Compound  Symmetry  System  Theory  Result  experiment
Zr₃Ge  I4̄, tetragonal  -  r2SCAN  net moment 0.00 μB/atom  -
ordered BeGe₀.₅Si₀.₅P₂  I4̄, tetragonal  -  r2SCAN  volume 17.1 Å³/atom  -
(130) CoW₂VB₃ surface  Cmcm, orthorhombic  non-spin-polarized  r2SCAN  surface energy 3.36 J/m2  -
Ba6GeO2  C2/m  -  r²SCAN+rVV10  energy of formation -1.42 eV/atom  -
MnAl2Si  P63/mmc  (11-20) surface  r2SCAN  work function 4.44 eV  -
(111) Al₂ZnZr surface  P4/mmm, tetragonal  -  r2SCAN  work function 4.44 eV  -
Mn₂WTi  Fm3̄m, cubic  compare: elements  PBEsol  volume in PBEsol 12.78 Å³ per atom; formation energy in PBEsol -0.230 eV per atom  -
chalcopyrite AgFeSe2  I-42d  -  r2SCAN  volume 24.0 Å³/atom  -
SnSb2O3(TeO3)  C2/m  -  r2SCAN  bulk modulus 18 GPa  -
rhenium ditelluride (ReTe₂)  P1̄, triclinic  -  r²SCAN+rVV10  density 9.40 g/cm³; energy above competing phases 60 meV/atom; cohesive energy 4.44 eV/atom  ReTe2 (orthorhombic, Pbca): density 9.712 g/cm³ (X-ray density)
In₂CsAsSe₂  P4̄m2, tetragonal  -  r²SCAN+rVV10  shear modulus 19 GPa; Young's modulus 49 GPa  -
Cr₃In₂O₁₂  R3̄, rhombohedral  -  HSE06  theoretical least direct gap 3.91 eV  -
Li14Pt5B10C10  R-3m  (0001) surface  r²SCAN+D4  work function 6.23 eV  -
Hf₂PaKN₄  R3m, rhombohedral  -  r2SCAN  theoretical band gap 0.00 eV  -
TiSc₂O₅  P1, triclinic  -  r2SCAN  electronic permittivity 4.34; lowest optical vibration at Γ 121 cm⁻¹; highest vibration at Γ, with the longitudinal shift 864 cm⁻¹  -
Mg27Te16Se7S4  F-43m  -  HSE06  theoretical band gap 1.42 eV  -